Calculated properties

## LiInZrSe3 (P21/m)
r²SCAN results
lowest optical phonon at the zone centre (negative if imaginary): 27.07 cm⁻¹

## KBeSb (P-6m2)
HSEsol results
lowest optical phonon at the zone centre (negative if imaginary): 94.55 cm⁻¹

## In5GaAs2Bi4 (C2)
GGA-PBEsol results
lowest optical phonon at the zone centre (negative if imaginary): 23.16 cm⁻¹

## TaNbCo3Cu (R3m), +3% biaxial strain in the (0001) plane
HSE06 results
lowest optical phonon at the zone centre (negative if imaginary): -54.40 cm⁻¹

## MoTa3 (Immm), at 8 GPa
HSE06 results
lowest optical phonon at the zone centre (negative if imaginary): 139.1 cm⁻¹

## TaFe2Ni (P4/mmm), at 2.5 GPa
GGA-PBEsol results
lowest optical phonon at the zone centre (negative if imaginary): 169.2 cm⁻¹

## ScZrN2 (P4/mmm)
GGA-PBEsol results
lowest optical phonon at the zone centre (negative if imaginary): 247.4 cm⁻¹

## HfReB2 (Amm2)
PET-OMAD-S (machine-learned potential) results
lowest optical phonon at the zone centre (negative if imaginary): 138.7 cm⁻¹